compound  space group  functional  result
melilite-type Pr2Be2GeO7  -  r²SCAN  average phonon frequency of the Pr atoms 147 cm⁻¹; average phonon frequency of the Be atoms 655 cm⁻¹; average phonon frequency of the Ge atoms 308 cm⁻¹; average phonon frequency of the O atoms 463 cm⁻¹
Ca3Sc2(SeO3)6  #167  r²SCAN  average phonon frequency of the Ca atoms 185 cm⁻¹; average phonon frequency of the Sc atoms 282 cm⁻¹; average phonon frequency of the Se atoms 254 cm⁻¹; average phonon frequency of the O atoms 427 cm⁻¹
Ba4Ga2O7  #14  r²SCAN  average phonon frequency of the Ba atoms 98 cm⁻¹; average phonon frequency of the Ga atoms 249 cm⁻¹; average phonon frequency of the O atoms 349 cm⁻¹
ZnTeO4  #15  r²SCAN  average phonon frequency of the Zn atoms 171 cm⁻¹; average phonon frequency of the Te atoms 252 cm⁻¹; average phonon frequency of the O atoms 466 cm⁻¹
ZnNiGeO4  P4122  r2SCAN+U  average phonon frequency of the Zn atoms 190 cm⁻¹; average phonon frequency of the Ni atoms 245 cm⁻¹; average phonon frequency of the Ge atoms 283 cm⁻¹; average phonon frequency of the O atoms 494 cm⁻¹
BaLa2(TeO6)(O2)  #2  r²SCAN  average phonon frequency of the Ba atoms 90 cm⁻¹; average phonon frequency of the La atoms 143 cm⁻¹; average phonon frequency of the Te atoms 254 cm⁻¹; average phonon frequency of the O atoms 392 cm⁻¹
MgSn3Se4  R-3m  r2SCAN+rVV10  average phonon frequency 103 cm⁻¹; Debye temperature from the mean phonon frequency 198 K; largest gap in the vibrational density of states (VDOS) 0 cm⁻¹; zero-point vibrational energy 19.2 meV atom⁻¹; c_V(298 K) 0.280 J/(g K)
CsSr(N3)3  #15  r²SCAN  average phonon frequency of the Cs atoms 56 cm⁻¹; average phonon frequency of the Sr atoms 122 cm⁻¹; average phonon frequency of the N atoms 629 cm⁻¹
Fe3Co4Ge2  P-3m1  r²SCAN  average phonon frequency of the Fe atoms 221 cm⁻¹; average phonon frequency of the Co atoms 212 cm⁻¹; average phonon frequency of the Ge atoms 189 cm⁻¹
Ca(SCN)2·4H2O  #154  r2SCAN+rVV10  average phonon frequency of the Ca atoms 201 cm⁻¹; average phonon frequency of the C atoms 752 cm⁻¹; average phonon frequency of the O atoms 373 cm⁻¹; average phonon frequency of the N atoms 538 cm⁻¹; average phonon frequency of the H atoms 1637 cm⁻¹; average phonon frequency of the S atoms 229 cm⁻¹
Sb2F7  P21/m  r2SCAN+rVV10  average phonon frequency of the Sb atoms 173 cm⁻¹; average phonon frequency of the F atoms 290 cm⁻¹
AgGaSnS4  #82  r2SCAN+rVV10  average phonon frequency of the Ag atoms 73 cm⁻¹; average phonon frequency of the Ga atoms 177 cm⁻¹; average phonon frequency of the Sn atoms 145 cm⁻¹; average phonon frequency of the S atoms 252 cm⁻¹
Li3Sr2TaN4  #58  r²SCAN  average phonon frequency of the Li atoms 414 cm⁻¹; average phonon frequency of the Sr atoms 130 cm⁻¹; average phonon frequency of the Ta atoms 185 cm⁻¹; average phonon frequency of the N atoms 442 cm⁻¹
CaCuP2O7  #14  r²SCAN  average phonon frequency of the Ca atoms 184 cm⁻¹; average phonon frequency of the Cu atoms 203 cm⁻¹; average phonon frequency of the P atoms 640 cm⁻¹; average phonon frequency of the O atoms 523 cm⁻¹
YAsO3  #160  r²SCAN  average phonon frequency of the Y atoms 190 cm⁻¹; average phonon frequency of the As atoms 229 cm⁻¹; average phonon frequency of the O atoms 415 cm⁻¹
BaY3(BO3)4  #155  r²SCAN  average phonon frequency 466 cm⁻¹; Debye temperature from the mean phonon frequency 894 K; largest gap in the vibrational density of states (VDOS) 224 cm⁻¹; zero-point vibrational energy 86.7 meV atom⁻¹; c_V(298 K) 0.531 J/(g K)